Simulation summary

compound; symmetry; case; functional; remark; result
TiW₃Ta₂C₆; P4mm, tetragonal; -; SG4; -; volume 10 Å³ per atom
Ru₂CeAs₂; I4/mmm, tetragonal; (001) biaxial strain, ε = +1%; DFT-PBEsol; -; strain normal to the (001) plane -0.931 %
Al₂Co; Fm3̄m, cubic; -; DFT-PBEsol; without LO-TO splitting; highest zone-center phonon 333 cm⁻¹
In₇AgBa₂; P4̄m2, tetragonal; -; MS0; doubtful: it includes the strain energy of another functional's geometry; formation energy -0.5 eV per atom
NiCoMnV; Pmmm, orthorhombic; -; RPA@PBEsol; doubtful: it includes the strain energy of another functional's geometry; formation energy -0.1 eV per atom
C₁₂H₂₈NiP₂Se₄; P2₁/c, monoclinic; -; hybrid DFT (HSE06); -; computed smallest direct gap 3.055 eV
W2MoSe3STe2; P1; Cm order with 42% unlike pairs; PET-OMat-S+D3(BJ) (machine-learned potential); -; volume 21 Å³ per atom
Hf6Co4Cu5Au; Amm2; at 4 GPa; OFR2; -; density of states within about 0.4 eV of the Fermi level 0.703 states/eV per atom
BiInRbH; P3m1, trigonal; -; r2SCAN+rVV10; -; "density 5.631 g/cm³; mean distance to the nearest neighbour 2.353 Å; lattice constant a 4.732 Å; lattice constant c 6.238 Å; mean distance from the Rb site to its 3 nearest neighbours 2.833 Å"
Zr6C; P-31m; -; hybrid DFT (HSE06); -; "density of states within about 0.2 eV of the Fermi level 0.501 states/eV per atom; shear modulus (Hill average) 64.70 GPa; Young's modulus (Hill average) 161.6 GPa; elastic constant C11 195.5 GPa; elastic constant C12 62.75 GPa; elastic constant C13 61.33 GPa"
Ti5W; Amm2; -; hybrid DFT (HSE06); doubtful: it includes the strain energy of another functional's geometry; formation energy 0.1 eV per atom
TaPtF₆; C2/m, monoclinic; (100) biaxial strain, ε = -1.2%; rev-vdW-DF2; -; "density of states within about 0.2 eV of the Fermi level 0.499 states/eV per atom; energy relative to the unstrained cell 0.628 meV/atom; mean in-plane stress, positive in tension -0.428 GPa"
In₃YLa₂Se₆; C2/m, monoclinic; -; HSE12s; -; "computed smallest direct gap 1.786 eV; hole mass (harmonic mean over directions) 0.244 m_e"
CaBa₂Sb₂; P3̄m1, trigonal; constrained to the Ba₂SrSb₂ lattice; hybrid DFT (HSE06); -; computed smallest direct gap 0.832 eV
MgAu2CoC; P4/mmm; -; PBEsol+DMFT; -; "largest lasting moment of a d shell in the paramagnet 0.700 μB; largest instantaneous moment of a d shell 1.485 μB; mass enhancement of the quasiparticles 2.091"
ordered LiGaS₁.₅Te₀.₅; C2, monoclinic; -; hybrid DFT (HSE06); -; "computed smallest direct gap 3.531 eV; hole mass (harmonic mean over directions) 0.612 m_e"
HfNiC2; P4/nmm; -; hybrid DFT (HSE06); -; lowest optical phonon at the zone centre (negative if imaginary) 59.95 cm⁻¹
PbMg₄SiO₈; P3m1, trigonal; -; WC; -; computed smallest direct gap 2.067 eV
Al₂La₄O; I4/mmm, tetragonal; -; hybrid DFT (HSE06); -; formation energy -1.0 eV per atom
GdGaO3; Pm-3m; on the lattice of LaGaO3; HSE06+BSE; doubtful; "binding energy of the lowest direct exciton 0.740 eV; energy of the lowest bright exciton 3.501 eV; onset of strong absorption (10 per μm) 3.462 eV; reflectance at 589 nm 13.94 %; refractive index at 589 nm 2.192"
Sn₂ZnNiU₂; P6̄m2, hexagonal; (0001) biaxial strain, ε = +1%; vdW-DF-cx; -; "density of states within about 0.2 eV of the Fermi level 1.384 states/eV per atom; spin polarisation near the Fermi level 29.15 %; largest spin moment on one atom 2.347 μB"
monoclinic tungsten diphosphide; -; +3.38% shear, axes [010] and [100]; TM; -; density of states within about 0.2 eV of the Fermi level 0.292 states/eV per atom
Mg2V2O7; P-1; -1% uniaxial strain along [010]; hybrid DFT (HSE06); -; computed band gap 4.5 eV
Ag₃NiBa₂Si₂; P3m1, trigonal; under an applied pressure of 4 GPa; HSEsol+SOC; -; density of states within about 0.2 eV of the Fermi level 0.308 states/eV per atom
CuAgPO3; Pc; -; DFT (r2SCAN); without LO-TO splitting; highest zone-center phonon 1134 cm⁻¹
Sc2FeRu3C2P2; Cm; +1.6% biaxial strain in the (100) plane, other dimensions held; DFT (r2SCAN); -; "density of states within about 0.2 eV of the Fermi level 0.388 states/eV per atom; energy relative to the unstrained cell 8.913 meV/atom; mean in-plane stress, positive in tension 6.632 GPa"
CsAs₄N₃O₆; P6/mmm, hexagonal; -; GAM; -; hole mass (harmonic mean over directions) 2.885 m_e
SrTaH7; P21/m; -; DFT-PBEsol; -; formation energy -0.2 eV per atom
IrRuCa₂O₆; C2/m, monoclinic; -; mBEEF; -; formation energy -1.9 eV per atom
Co4FePtNi12; P-1; +1% uniaxial strain along [100]; DFT (r2SCAN); -; magnetic moment 1.1 μB per atom
Sn₂Li₂La₃; Immm, orthorhombic; (001) biaxial strain, ε = -2.4%; DFT-PBEsol; -; "density of states within about 0.2 eV of the Fermi level 1.023 states/eV per atom; energy relative to the unstrained cell 5.909 meV/atom; mean in-plane stress, positive in tension -1.401 GPa"
Ti₈N; P4₂/mnm, tetragonal; -; DFT (r2SCAN); -; density of states within about 0.4 eV of the Fermi level 1.391 states/eV per atom